CaAlSiN3 (CASN) (P21, monoclinic) by r2SCAN => electron DOS mass mde 1.3 m_0, effective density of states for electrons at T = 300 K 3.7e+19 cm⁻³, E_CB2 − E_CB1 0.36 eV, effective mass (holes) 2.1 m_0, density-of-states mass md* for holes 3.4 m_0, VB effective density of states at 300 K 1.6e+20 cm⁻³
KMnAs2O7 (P-1, triclinic) by r²SCAN+U => electron DOS mass mde 3.2 m_0, effective density of states for electrons at T = 300 K 1.4e+20 cm⁻³, ΔE to next CB (same spin) 1.84 eV, effective mass (holes) 7.3 m_0, density-of-states mass md* for holes 8.2 m_0, VB effective density of states at 300 K 5.9e+20 cm⁻³
Rb2NpI5Cl (I4mm) by r²SCAN+rVV10 => electron DOS mass mde 9.6 m_0, effective density of states for electrons at T = 300 K 7.5e+20 cm⁻³, ΔE to next CB (same spin) 0.00 eV, effective mass (holes) 2.2 m_0, density-of-states mass md* for holes 5.2 m_0, VB effective density of states at 300 K 3e+20 cm⁻³
BaHfSe3 (C2/c, monoclinic) by r²SCAN+rVV10 => electron DOS mass mde 0.19 m_0, effective density of states for electrons at T = 300 K 2e+18 cm⁻³, E_CB2 − E_CB1 1.57 eV, effective mass (holes) 0.57 m_0, density-of-states mass md* for holes 1.0 m_0, VB effective density of states at 300 K 2.6e+19 cm⁻³
Rb2NpF6 (P-31m, trigonal) by r2SCAN => electron DOS mass mde 26 m_0, effective density of states for electrons at T = 300 K 3.3e+21 cm⁻³, ΔE to next CB (same spin) 0.22 eV, spin splitting between the conduction band edges 0.23 eV, density-of-states mass md* for holes 34 m_0, VB effective density of states at 300 K 5e+21 cm⁻³
KTl2VCl6 (R-3) by r²SCAN+U+rVV10 => electron DOS mass mde 3.4 m_0, effective density of states for electrons at T = 300 K 1.6e+20 cm⁻³, ΔE to next CB (same spin) 1.59 eV, spin splitting between the conduction band edges 1.22 eV, effective mass (holes) 4.6 m_0, density-of-states mass md* for holes 7.9 m_0
ordered Sn0.8Ge0.2Se (I4, tetragonal) by r²SCAN+rVV10 => electron DOS mass mde 1.7 m_0, effective density of states for electrons at T = 300 K 5.5e+19 cm⁻³, E_CB2 − E_CB1 0.35 eV, effective mass (holes) 0.25 m_0, density-of-states mass md* for holes 1.2 m_0, VB effective density of states at 300 K 3.4e+19 cm⁻³
CaGeWO6 (P-31c, trigonal) by r2SCAN => electron DOS mass mde 2.3 m_0, effective density of states for electrons at T = 300 K 9e+19 cm⁻³, E_CB2 − E_CB1 0.00 eV, effective mass (holes) 4.8 m_0, density-of-states mass md* for holes 13 m_0, VB effective density of states at 300 K 1.2e+21 cm⁻³
C26H32N2NiO2S4 (P-1, triclinic) by r²SCAN+rVV10 => electron DOS mass mde 12 m_0, effective density of states for electrons at T = 300 K 1e+21 cm⁻³, E_CB2 − E_CB1 0.16 eV, density-of-states mass md* for holes 15 m_0, VB effective density of states at 300 K 1.5e+21 cm⁻³, splitting of the top two valence bands 0.13 eV
Y2TiSnO7 (Imma, orthorhombic) by r2SCAN => electron DOS mass mde 2.0 m_0, effective density of states for electrons at T = 300 K 7.3e+19 cm⁻³, E_CB2 − E_CB1 0.16 eV, effective mass (holes) 1.3 m_0, density-of-states mass md* for holes 1.3 m_0, VB effective density of states at 300 K 3.5e+19 cm⁻³
Sn(OH)Cl (tin(II) hydroxychloride) (C2/m, monoclinic) by r²SCAN+rVV10 => electron DOS mass mde 0.69 m_0, effective density of states for electrons at T = 300 K 1.4e+19 cm⁻³, E_CB2 − E_CB1 0.29 eV, effective mass (holes) 1.2 m_0, density-of-states mass md* for holes 3.5 m_0, VB effective density of states at 300 K 1.7e+20 cm⁻³
CsRbRu2S4 (Cm, monoclinic) by r²SCAN+rVV10 => electron DOS mass mde 7.2 m_0, effective density of states for electrons at T = 300 K 4.8e+20 cm⁻³, ΔE to next CB (same spin) 0.00 eV, effective mass (holes) 4.1 m_0, density-of-states mass md* for holes 5.9 m_0, VB effective density of states at 300 K 3.6e+20 cm⁻³
CuAuGa2O4 (P-6m2) by r2SCAN => electron DOS mass mde 0.47 m_0, effective density of states for electrons at T = 300 K 8.2e+18 cm⁻³, E_CB2 − E_CB1 1.37 eV, effective mass (holes) 0.73 m_0, density-of-states mass md* for holes 4.6 m_0, VB effective density of states at 300 K 2.5e+20 cm⁻³
C26H36Cd2N2Se6 (P-1) by r²SCAN+rVV10 => electron DOS mass mde 4.6 m_0, effective density of states for electrons at T = 300 K 2.5e+20 cm⁻³, E_CB2 − E_CB1 0.05 eV, effective mass (holes) 4.4 m_0, density-of-states mass md* for holes 6.8 m_0, VB effective density of states at 300 K 4.5e+20 cm⁻³
Cs4V2O3(SO4)4 (P-1) by r2SCAN => electron DOS mass mde 24 m_0, effective density of states for electrons at T = 300 K 2.9e+21 cm⁻³, E_CB2 − E_CB1 0.00 eV, density-of-states mass md* for holes 24 m_0, VB effective density of states at 300 K 2.9e+21 cm⁻³, splitting of the top two valence bands 0.00 eV
Rb2KMg2H7 (I4/mmm) by r2SCAN => electron DOS mass mde 2.6 m_0, effective density of states for electrons at T = 300 K 1e+20 cm⁻³, E_CB2 − E_CB1 0.72 eV, effective mass (holes) 1.3 m_0, density-of-states mass md* for holes 3.1 m_0, VB effective density of states at 300 K 1.4e+20 cm⁻³
C8H6N6O5 (P-1, triclinic) by r²SCAN+rVV10 => electron DOS mass mde 4.6 m_0, effective density of states for electrons at T = 300 K 2.5e+20 cm⁻³, E_CB2 − E_CB1 0.13 eV, effective mass (holes) 7.9 m_0, density-of-states mass md* for holes 6.0 m_0, VB effective density of states at 300 K 3.7e+20 cm⁻³
Fr2NaAmI6 (Fm-3m, cubic) by r²SCAN+rVV10 => electron DOS mass mde 1.7 m_0, effective density of states for electrons at T = 300 K 5.4e+19 cm⁻³, ΔE to next CB (same spin) 3.24 eV, spin splitting between the conduction band edges 2.84 eV, effective mass (holes) 2.1 m_0, density-of-states mass md* for holes 3.5 m_0
SrPdUO6 (P-31c, trigonal) by r2SCAN => electron DOS mass mde 18 m_0, effective density of states for electrons at T = 300 K 1.9e+21 cm⁻³, E_CB2 − E_CB1 0.00 eV, effective mass (holes) 2.1 m_0, density-of-states mass md* for holes 3.3 m_0, VB effective density of states at 300 K 1.5e+20 cm⁻³
Ag3GeP7 (P21/m, monoclinic) by r2SCAN => electron DOS mass mde 0.66 m_0, effective density of states for electrons at T = 300 K 1.3e+19 cm⁻³, E_CB2 − E_CB1 0.34 eV, effective mass (holes) 0.61 m_0, density-of-states mass md* for holes 1.0 m_0, VB effective density of states at 300 K 2.7e+19 cm⁻³
C16H13Cl2N3S (C2/c) by r²SCAN+rVV10 => electron DOS mass mde 5.2 m_0, effective density of states for electrons at T = 300 K 2.9e+20 cm⁻³, E_CB2 − E_CB1 0.09 eV, density-of-states mass md* for holes 19 m_0, VB effective density of states at 300 K 2.1e+21 cm⁻³, splitting of the top two valence bands 0.00 eV
K3Ce2PrS6 (C2/m) by r²SCAN+rVV10 => electron DOS mass mde 1.3 m_0, effective density of states for electrons at T = 300 K 3.6e+19 cm⁻³, ΔE to next CB (same spin) 0.09 eV, spin splitting between the conduction band edges 0.10 eV, density-of-states mass md* for holes 14 m_0, VB effective density of states at 300 K 1.3e+21 cm⁻³
RbLiMgSe2 (C2/m) by r²SCAN+rVV10 => electron DOS mass mde 0.28 m_0, effective density of states for electrons at T = 300 K 3.8e+18 cm⁻³, E_CB2 − E_CB1 1.27 eV, effective mass (holes) 1.9 m_0, density-of-states mass md* for holes 5.0 m_0, VB effective density of states at 300 K 2.8e+20 cm⁻³
Lu2MoO6 (I41/acd, tetragonal) by r2SCAN => electron DOS mass mde 5.6 m_0, effective density of states for electrons at T = 300 K 3.3e+20 cm⁻³, E_CB2 − E_CB1 0.00 eV, effective mass (holes) 1.9 m_0, density-of-states mass md* for holes 10 m_0, VB effective density of states at 300 K 8.2e+20 cm⁻³
KNaBeF4 (P21/m, monoclinic) by r2SCAN => electron DOS mass mde 0.58 m_0, effective density of states for electrons at T = 300 K 1.1e+19 cm⁻³, E_CB2 − E_CB1 2.86 eV, effective mass (holes) 5.7 m_0, density-of-states mass md* for holes 10 m_0, VB effective density of states at 300 K 8.2e+20 cm⁻³
FeNbO4 (iron(III) niobate) (C2/m, monoclinic) by r²SCAN+U => electron DOS mass mde 3.6 m_0, effective density of states for electrons at T = 300 K 1.7e+20 cm⁻³, ΔE to next CB (same spin) 0.06 eV, effective mass (holes) 5.4 m_0, density-of-states mass md* for holes 7.7 m_0, VB effective density of states at 300 K 5.3e+20 cm⁻³
Ce4O4Br3Cl (Amm2) by r²SCAN+rVV10 => electron DOS mass mde 1.2 m_0, effective density of states for electrons at T = 300 K 3.3e+19 cm⁻³, ΔE to next CB (same spin) 0.09 eV, spin splitting between the conduction band edges 0.53 eV, effective mass (holes) 26 m_0, density-of-states mass md* for holes 10 m_0
Y2PbAt2 (R-3m) by r²SCAN+rVV10 => electron DOS mass mde 2.7 m_0, effective density of states for electrons at T = 300 K 1.1e+20 cm⁻³, E_CB2 − E_CB1 1.66 eV, effective mass (holes) 0.69 m_0, density-of-states mass md* for holes 1.5 m_0, VB effective density of states at 300 K 4.5e+19 cm⁻³
hexagonal lanthanum oxide by r2SCAN => electron DOS mass mde 2.9 m_0, effective density of states for electrons at T = 300 K 1.3e+20 cm⁻³, E_CB2 − E_CB1 0.80 eV, effective mass (holes) 2.4 m_0, density-of-states mass md* for holes 9.9 m_0, VB effective density of states at 300 K 7.8e+20 cm⁻³
KAgBiCl5 (C2/c, monoclinic) by r²SCAN+rVV10 => electron DOS mass mde 4.6 m_0, effective density of states for electrons at T = 300 K 2.4e+20 cm⁻³, E_CB2 − E_CB1 0.29 eV, effective mass (holes) 3.9 m_0, density-of-states mass md* for holes 6.2 m_0, VB effective density of states at 300 K 3.9e+20 cm⁻³
CoC6N6H3 (hexacyanocobaltic acid) (P-31m, trigonal) by r2SCAN => electron DOS mass mde 13 m_0, effective density of states for electrons at T = 300 K 1.1e+21 cm⁻³, E_CB2 − E_CB1 0.00 eV, effective mass (holes) 5.6 m_0, density-of-states mass md* for holes 13 m_0, VB effective density of states at 300 K 1.2e+21 cm⁻³
K2Ac2Zr3O10 (I4/mmm, tetragonal) by r2SCAN => electron DOS mass mde 1.0 m_0, effective density of states for electrons at T = 300 K 2.6e+19 cm⁻³, E_CB2 − E_CB1 0.25 eV, effective mass (holes) 5.7 m_0, density-of-states mass md* for holes 9.7 m_0, VB effective density of states at 300 K 7.5e+20 cm⁻³